Calculated properties

## ZnSn$_{x}$Si$_{1-x}$As$_{2}$ (x = 0.375) [#122], configurationally random alloy
HSE06 hybrid DFT results
calculated gap bowing: 0.48 eV

## AuCa$_{2}$Pd$_{3}$Sb$_{4}$ [#115], gold-197 Mössbauer spectra
r2SCAN meta-GGA results
quadrupole splitting (Au): -0.40 mm/s
field gradient Vzz (Au): -3.73 ×10²¹ V/m²
field gradient's asymmetry (Au): 0.00

## Au$_{2}$In$_{3}$Sr$_{3}$ [#63], gold-197 Mössbauer spectra
r2SCAN meta-GGA results
quadrupole splitting (Au): 2.12 mm/s
field gradient Vzz (Au): 19.9 ×10²¹ V/m²
field gradient's asymmetry (Au): 0.12

## LaRhIrO6 [P-31c], 193Ir Mössbauer spectrum
r2SCAN meta-GGA results
quadrupole splitting (Ir): 1.37 mm/s
field gradient Vzz (Ir): 8.90 ×10²¹ V/m²
field gradient's asymmetry (Ir): 0.00

## La$_{2}$Mn$_{3}$P$_{4}$Rh [#115]
r2SCAN + SOC results
magnetic anisotropy constant: -1.22 MJ/m³
magnetic anisotropy energy: -0.46 meV per magnetic atom

## CaNiSrZn [#160]
r2SCAN+rVV10 results
lowest plasmon: 4.24 eV
width of clear window above plasmon: 0.00 eV

## FePdRh$_{6}$ [#123]
r2SCAN + SOC results
magnetic anisotropy constant: 0.26 MJ/m³
magnetic anisotropy energy: 0.18 meV per magnetic atom

## Ni$_{2}$PtSr [#166]
r2SCAN meta-GGA results
field gradient Vzz (Pt): 11.4 ×10²¹ V/m²
field gradient's asymmetry (Pt): 0.00

## C$_{4}$CoY$_{2}$ [#72]
r2SCAN + SOC results
orbital moments (spins along b, Co): 0.008 μB

## RhY$_{2}$Zn [#123]
r2SCAN meta-GGA results
field gradient's asymmetry (Y): 0.00
field gradient's asymmetry (Rh): 0.00

## B$_{2}$Co$_{3}$Y [#191]
r2SCAN + SOC results
orbital moments (spins along c, Y): -0.001 μB
orbital moments (spins along c, Co): 0.021 μB
orbital moments (spins along [120], Y): -0.002 μB

## Li$_{7}$NpO$_{6}$ [#146]
r2SCAN meta-GGA results
calculated band gap with spin-orbit coupling: 0.98 eV

## Br$_{12}$Hg$_{4}$Li$_{3}$Rb [#155]
r2SCAN+rVV10 results
field gradient's asymmetry (Li): 0.13

## amorphous aluminum-magnesium-oxygen (28.6 at.% Al, 14.3 at.% Mg and 57.1 at.% O), substitutional Cr impurity at the Mg site
HSE06 hybrid DFT results
remark: this method failed its lab check; a learned potential made the glass
standard deviation over sites of the transition level above valence band (+2/+1): 0.47 eV
standard deviation over sites of the transition level above valence band (+1/0): 0.54 eV
standard deviation over sites of the transition level above valence band (+3/+1): 0.17 eV

## Au$_{2}$LaZn$_{5}$ [#71], gold-197 Mössbauer spectra
r2SCAN meta-GGA results
quadrupole splitting (Au): -1.38 mm/s
field gradient Vzz (Au): -12.9 ×10²¹ V/m²
field gradient's asymmetry (Au): 0.25

## AuGaZr$_{4}$ [#124]
r2SCAN meta-GGA results
quadrupole coupling size (Au): 65.7 MHz
highest NQR line (Au): 32.9 MHz

## FeIrKP$_{2}$ [#119]
r2SCAN meta-GGA results
field gradient Vzz (Fe): 0.55 ×10²¹ V/m²
field gradient's asymmetry (Fe): 0.27

## MgNi2O3 [P-3m1]
GW (G0W0@r2SCAN) results
quasiparticle weight at conduction bottom: 0.69

## gallium sesquitelluride [#9], substitutional Mn impurity at the Ga site, 4a position with (x, y, z) = (0, 0.09, 0)
r2SCAN+rVV10 with HSE06 band edges results
remark: further charges may be stable
transition level above valence band (0/-1): 0.00 eV
transition level below conduction band (0/-1): 1.35 eV

## FeOF [I41/a]
r2SCAN + SOC results
magnetic anisotropy constant: 0.65 MJ/m³
magnetic anisotropy energy: 0.13 meV per magnetic atom

## BiO$_{6}$VZn$_{2}$ [#2], substitutional Mo impurity at the vanadium site
r2SCAN with HSE06 band edges results
unpaired electrons (charge -1): 2

## Ag2NiGeS4 [P1]
r2SCAN meta-GGA results
hole mass (at 17° from the normal to the ac plane): 0.20 m_e
hole mass (at 8° from a): 1.1 m_e

## O$_{11}$Se$_{3}$V$_{2}$ [#14], neutral Se vacancy, 4e site (0.3, 0.14, 0.46), under Se-rich conditions
r2SCAN meta-GGA results
formation energy: 4.51 eV

## IrNiSc$_{2}$ [#123]
r2SCAN meta-GGA results
field gradient's asymmetry (Ir): 0.00
quadrupole coupling size (Ir): 137 MHz
highest NQR line (Ir): 68.3 MHz